{"formula": "Pb3SnS3Se", "sg": "R3m", "xc": "r2SCAN", "remark": "without LO-TO splitting", "highest zone-center phonon [cm-1]": 231}
{"formula": "cupric molybdate-III", "sg": "P-1", "case": "under biaxial strain of -1.5% in the (010) plane", "xc": "PET-OMat-S (machine-learned potential)", "remark": "not the ground state; without LO-TO splitting", "highest zone-center phonon [cm-1]": 805}
{"formula": "CaGaIn5", "sg": "P4/mmm", "xc": "PBEsol", "remark": "without LO-TO splitting", "highest zone-center phonon [cm-1]": 177}
{"formula": "La6AsP3Se2", "sg": "C2", "case": "+2.4% biaxial strain in the (100) plane", "xc": "PET-OMat-S (machine-learned potential)", "remark": "without LO-TO splitting", "highest zone-center phonon [cm-1]": 242}